Relaxed structures from a DFT study of PH3 adsorbed on bare Ge(111), with adatoms and rest atoms (2×2)

They can include metastable forms and reference structures, such as a clean host or a free molecule. Learned potentials proposed many of the starting structures, and made any amorphous part.

A slab (Ge75H15P), relaxed in r2SCAN+rVV10 with the first 36 atoms held:
91
Lattice="13.8561 0 0 -6.928 11.9997 0 0 0 27" pbc="T T F"
H 0.021 0.011 5.003
H 6.934 0.01 5
H 3.463 1.998 5.003
H 10.391 2.024 5.003
H 0.006 4.01 5
H 6.949 4.011 5.003
H 3.463 6.024 5.003
H 10.391 5.998 5.003
H 0.021 8.011 5.003
H 6.934 8.01 5
H -3.465 10.024 5.003
H 3.463 9.998 5.003
Ge 0 0 6.544
Ge 6.928 0 6.544
Ge 3.464 2 6.544
Ge 10.392 2 6.544
Ge 0 4 6.544
Ge 6.928 4 6.544
Ge -3.464 6 6.544
Ge 3.464 6 6.544
Ge 0 8 6.544
Ge 6.928 8 6.544
Ge -3.464 10 6.544
Ge 3.464 10 6.544
Ge 4.619 0 7.36
Ge 11.547 0 7.36
Ge 1.155 2 7.36
Ge 8.083 2 7.36
Ge -2.309 4 7.36
Ge 4.619 4 7.36
Ge 1.155 6 7.36
Ge 8.083 6 7.36
Ge -2.309 8 7.36
Ge 4.619 8 7.36
Ge -5.773 10 7.36
Ge 1.155 10 7.36
Ge 4.698 0.006 9.796
Ge 11.55 0.006 9.836
Ge 8.044 1.935 9.794
Ge 1.119 2.075 9.794
Ge -2.227 4.007 9.794
Ge 4.622 4.006 9.84
Ge 1.118 5.937 9.796
Ge 8.048 6.071 9.796
Ge -2.306 8.006 9.84
Ge 4.701 8.004 9.794
Ge 8.046 9.934 9.794
Ge 1.117 10.074 9.794
Ge 2.308 0.002 10.239
Ge 9.24 3.999 10.24
Ge 2.312 8.004 10.239
Ge 9.256 0.004 10.725
Ge 5.766 2.019 10.732
Ge 12.697 1.992 10.724
Ge 2.329 4.005 10.731
Ge -1.161 6.02 10.732
Ge 5.769 5.99 10.732
Ge -4.599 8.003 10.732
Ge -1.161 9.991 10.732
Ge 5.768 10.018 10.724
Ge 2.32 0.023 12.624
Ge 9.25 4.022 12.624
Ge 2.323 8.025 12.624
Ge 9.078 0.015 13.22
Ge 5.867 1.869 13.234
Ge -1.067 2.152 13.22
Ge 2.148 4.015 13.233
Ge -1.062 5.868 13.234
Ge 5.862 6.154 13.235
Ge 9.076 8.015 13.234
Ge 5.865 9.871 13.219
Ge -1.066 10.154 13.234
Ge 0.098 0.011 13.771
Ge 3.421 1.927 13.774
Ge 10.352 2.09 13.773
Ge 7.04 4.011 13.768
Ge 10.349 5.926 13.774
Ge 3.417 6.103 13.768
Ge 0.112 8.011 13.768
Ge 3.428 9.938 13.776
Ge -3.511 10.102 13.769
Ge 6.94 0.009 14.482
Ge 0.001 4.003 14.481
Ge 6.929 8.016 14.482
Ge 2.307 0.01 15.203
Ge 9.247 4.002 15.203
Ge 2.318 8.016 15.203
P 4.62 11.998 16.441
H 12.156 1.005 17.237
H 5.217 10.924 17.151
H 3.42 11.973 17.199

A slab (Ge75H15P), relaxed in r2SCAN+rVV10 with the first 36 atoms held:
91
Lattice="13.8561 0 0 -6.928 11.9997 0 0 0 27" pbc="T T F"
H 0.021 0.011 5.003
H 6.934 0.01 5
H 3.463 1.998 5.003
H 10.391 2.024 5.003
H 0.006 4.01 5
H 6.949 4.011 5.003
H 3.463 6.024 5.003
H 10.391 5.998 5.003
H 0.021 8.011 5.003
H 6.934 8.01 5
H -3.465 10.024 5.003
H 3.463 9.998 5.003
Ge 0 0 6.544
Ge 6.928 0 6.544
Ge 3.464 2 6.544
Ge 10.392 2 6.544
Ge 0 4 6.544
Ge 6.928 4 6.544
Ge -3.464 6 6.544
Ge 3.464 6 6.544
Ge 0 8 6.544
Ge 6.928 8 6.544
Ge -3.464 10 6.544
Ge 3.464 10 6.544
Ge 4.619 0 7.36
Ge 11.547 0 7.36
Ge 1.155 2 7.36
Ge 8.083 2 7.36
Ge -2.309 4 7.36
Ge 4.619 4 7.36
Ge 1.155 6 7.36
Ge 8.083 6 7.36
Ge -2.309 8 7.36
Ge 4.619 8 7.36
Ge -5.773 10 7.36
Ge 1.155 10 7.36
Ge 4.701 0.004 9.794
Ge 11.55 0.006 9.839
Ge 8.046 1.934 9.794
Ge 1.117 2.074 9.794
Ge -2.23 4.005 9.796
Ge 4.622 4.006 9.836
Ge 1.116 5.935 9.794
Ge 8.047 6.074 9.794
Ge -2.306 8.006 9.84
Ge 4.701 8.007 9.794
Ge 8.046 9.936 9.796
Ge 1.12 10.071 9.796
Ge 2.312 0.004 10.239
Ge 9.236 4.002 10.24
Ge 2.312 7.999 10.24
Ge 9.257 0.003 10.732
Ge 5.767 2.018 10.724
Ge 12.695 1.991 10.731
Ge 2.328 4.004 10.724
Ge -1.162 6.019 10.732
Ge 5.769 5.992 10.723
Ge -4.598 8.005 10.732
Ge -1.159 9.99 10.732
Ge 5.768 10.02 10.732
Ge 2.323 0.024 12.623
Ge 9.249 4.023 12.624
Ge 2.323 8.021 12.624
Ge 9.076 0.015 13.234
Ge 5.866 1.869 13.22
Ge -1.066 2.154 13.234
Ge 2.151 4.015 13.219
Ge -1.061 5.868 13.234
Ge 5.861 6.153 13.219
Ge 9.076 8.014 13.234
Ge 5.867 9.867 13.234
Ge -1.066 10.154 13.235
Ge 0.112 0.01 13.768
Ge 3.428 1.938 13.776
Ge 10.345 2.102 13.768
Ge 7.026 4.011 13.771
Ge 10.349 5.926 13.775
Ge 3.425 6.09 13.772
Ge 0.112 8.01 13.768
Ge 3.421 9.926 13.774
Ge -3.511 10.102 13.768
Ge 6.929 0.015 14.483
Ge 0.013 4.009 14.481
Ge 6.929 8.002 14.483
Ge 2.319 0.016 15.202
Ge 9.234 4.009 15.203
Ge 2.319 8.001 15.202
P 4.634 3.998 16.431
H 5.242 2.936 17.15
H 3.443 3.983 17.203
H 5.25 5.018 17.203

A slab (Ge75H15P), relaxed in r2SCAN+rVV10 with the first 36 atoms held:
91
Lattice="13.8561 0 0 -6.928 11.9997 0 0 0 27" pbc="T T F"
H 0.021 0.011 5.003
H 6.934 0.01 5
H 3.463 1.998 5.003
H 10.391 2.024 5.003
H 0.006 4.01 5
H 6.949 4.011 5.003
H 3.463 6.024 5.003
H 10.391 5.998 5.003
H 0.021 8.011 5.003
H 6.934 8.01 5
H -3.465 10.024 5.003
H 3.463 9.998 5.003
Ge 0 0 6.544
Ge 6.928 0 6.544
Ge 3.464 2 6.544
Ge 10.392 2 6.544
Ge 0 4 6.544
Ge 6.928 4 6.544
Ge -3.464 6 6.544
Ge 3.464 6 6.544
Ge 0 8 6.544
Ge 6.928 8 6.544
Ge -3.464 10 6.544
Ge 3.464 10 6.544
Ge 4.619 0 7.36
Ge 11.547 0 7.36
Ge 1.155 2 7.36
Ge 8.083 2 7.36
Ge -2.309 4 7.36
Ge 4.619 4 7.36
Ge 1.155 6 7.36
Ge 8.083 6 7.36
Ge -2.309 8 7.36
Ge 4.619 8 7.36
Ge -5.773 10 7.36
Ge 1.155 10 7.36
Ge 4.701 0.005 9.794
Ge 11.55 0.006 9.839
Ge 8.046 1.934 9.794
Ge 1.117 2.073 9.794
Ge -2.23 4.006 9.796
Ge 4.622 4.006 9.836
Ge 1.116 5.935 9.794
Ge 8.048 6.075 9.794
Ge -2.306 8.006 9.839
Ge 4.701 8.007 9.794
Ge 8.046 9.936 9.796
Ge 1.12 10.072 9.796
Ge 2.312 0.004 10.24
Ge 9.236 4.002 10.239
Ge 2.312 8 10.239
Ge 9.258 0.003 10.732
Ge 5.768 2.018 10.725
Ge 12.695 1.991 10.732
Ge 2.328 4.004 10.724
Ge -1.162 6.019 10.732
Ge 5.769 5.992 10.723
Ge -4.598 8.005 10.732
Ge -1.159 9.99 10.732
Ge 5.768 10.02 10.732
Ge 2.324 0.025 12.624
Ge 9.25 4.023 12.624
Ge 2.322 8.023 12.623
Ge 9.076 0.016 13.234
Ge 5.866 1.87 13.22
Ge -1.065 2.154 13.235
Ge 2.15 4.015 13.22
Ge -1.061 5.868 13.234
Ge 5.862 6.153 13.219
Ge 9.076 8.015 13.234
Ge 5.867 9.868 13.234
Ge -1.066 10.155 13.235
Ge 0.112 0.011 13.768
Ge 3.428 1.938 13.777
Ge 10.345 2.103 13.768
Ge 7.026 4.011 13.771
Ge 10.35 5.926 13.774
Ge 3.424 6.091 13.77
Ge 0.112 8.011 13.768
Ge 3.422 9.927 13.774
Ge -3.511 10.102 13.768
Ge 6.929 0.016 14.483
Ge 0.013 4.009 14.483
Ge 6.929 8.002 14.482
Ge 2.318 0.016 15.203
Ge 9.234 4.01 15.202
Ge 2.319 8.002 15.202
P 4.618 4.038 16.432
H 5.211 3.01 17.21
H 3.409 4.051 17.176
H 5.212 5.091 17.177
